Calculated properties

1. hexagonal B4Ir3Sc in P63/m, hexagonal, DFT-r2SCAN optimised crystal structure: LAK mean Fermi velocity v_F 4.42 ×10⁵ m/s
2. germanium (space group Fd-3m) substitutionally doped with gallium to 3.4×10²⁰ atoms/cm³ (0.781 atomic percent), neutral dopants in a periodic supercell, undoped r2SCAN lattice parameters, without SOC, CBM taken at L: LAK on r²SCAN geometries (remark: the same calculation in HSE06 missed its lab check) calculated E_g(doped) − E_g(undoped), taken between host-like band edges -0.027 eV
3. aqueous-phase oxidation by H2O2 of the Si-H bond in silicon modeled as a Si(SiH3)(OH)2-H cluster, stepwise oxidation mechanism, 3 additional explicit waters, etchant concentration 1 mol/L: r²SCAN-D4/SMD//B3LYP-D4 (remark: this method missed its lab check) Gibbs free energy of the reactant complex relative to the separated reactants at 25 °C 12.0 kJ/mol, Gibbs energy of the addition intermediate at 25 °C measured from the isolated reactants 57.7 kJ/mol, Gibbs free energy of TS2 (H–O formation, Si–H and O–O cleavage, H transfer) relative to the separated reactants at 25 °C 61.2 kJ/mol, Gibbs energy ΔG of the post-reactive complex relative to the reactants at infinite separation (25 °C) -440.0 kJ/mol
4. AlN (wurtzite), Ca content 12.5% and Ti content 12.5% of cation sites, σ = 0, Al36Ca6Ti6N48 SQS (one configuration), lowest path found for P reversal of 48 f.u., no constraint on the path: HSE06 on r²SCAN+rVV10 geometries (remark: not checked against measurements) polarization switching barrier 55.6 meV per formula unit
5. aluminium arsenide, Ar_i, μ_i = μ_i(pure element) for every species: r²SCAN with HSE06 band edges (remark: a lower state may be missing; not checked against measurements) defect formation energy with E_F halfway between the VBM and CBM 4.68 eV, defect charge state q (E_F at midgap) 0.00 e
6. NbRh in Pmma, r2SCAN structure, axes b < c < a: PBEsol + Boltzmann transport with a constant relaxation time (remark: the same calculation in r2SCAN missed its lab check on Hall coefficients for a constant mean free path) ordinary R_H (B ∥ a, B → 0, 295 K) 0.946 ×10⁻¹⁰ m³/C, normal Hall coefficient at 295 K (low field along b, negative for n-type conduction) 2.02 ×10⁻¹⁰ m³/C, ordinary Hall coefficient R_0 in the low-field limit (T = 295 K, H ∥ c, negative for electrons) 1.32 ×10⁻¹⁰ m³/C, ordinary Hall coefficient R_0 in the weak-field limit at 295 K, averaged over directions (negative for electron-like carriers) 1.43 ×10⁻¹⁰ m³/C
7. gaseous HfF2(OH)2, name: difluorodihydroxohafnium: ωB97M-V//ωB97X-D3(BJ) (remark: not checked against measurements) vertical ionization energy 12.20 eV, adiabatic ionization energy (AIE) 11.44 eV
8. the gas-phase reaction BMe2(SH) → BMe2 + SH: a collision-limit estimate on ωB97M(2)//PBE0-D3(BJ) (remark: not checked against measurements) upper-limit estimate of log10(k_∞ / s⁻¹) at T = 200 °C -32.5, upper-limit estimate of log10(k_∞ / s⁻¹) at T = 300 °C -23.6, upper-limit estimate of log10(k_∞ / s⁻¹) at T = 400 °C -17.4
9. clean TiN(100) surface, reaction [C4H9O3P]H* + Hf(NMe2)4 → [C4H9O3P]Hf(NMe2)3* + HNMe2 (Hf(NMe2)4 = tetrakis(dimethylamido)hafnium) at a full inhibitor layer of butylphosphonic acid (bound by BuPO3H2 → PC4H10O3* + ½ H2; 5.6 per nm²), lateral cell area: 1.78 nm²: optB88-vdW//r²SCAN+rVV10 (remark: not checked against measurements; from a constrained structure, not a true saddle; its electronic state is in doubt) activation barrier from the adsorbed state 6.95 eV
10. Si(100)-(2×1):H with one H on each dimer atom, etch step (*Si)2(*SiH)Si(OH) + H2O(g) + H2O(g) → (*Si)(*SiH)Si(OH)2 + *SiH + H2O(g) (H2O breaking the Si-Si back bond, with a second H2O as the proton's relay), lateral cell area of 1.18 nm²: transition-state theory on HSE06-D3(BJ)//r²SCAN+rVV10 (remark: r2SCAN+rVV10 missed its lab check on barriers) lg(k/s⁻¹) at 25 °C, reactant already adsorbed -16.7, lg(k/s⁻¹) at 250 °C, reactant already adsorbed -5.1, lg(k/s⁻¹) at 600 °C, reactant already adsorbed 1.1
11. the reaction SiClCH3* → SiCH3* + Cl* on Ni-terminated δ-Ni2Si(100) (axes b < a < c): harmonic transition-state theory on rev-vdW-DF2 (remark: this method missed its lab check on barriers) log10 of the forward rate constant in s⁻¹ at 200 °C 12.2, log10 of the forward rate constant in s⁻¹ at 300 °C 12.3, log10 of the forward rate constant in s⁻¹ at 400 °C 12.3, log10(k_rev/s⁻¹) at 300 °C, per site at unit coverages 10.8
12. tetragonal titanium trialuminide in I4/mmm, tetragonal, Ni_Al, lowest-energy inequivalent site: RPBE on r²SCAN geometries (remark: not checked against measurements) solution energy of Ni relative to bulk Ni and bulk Al 0.39 eV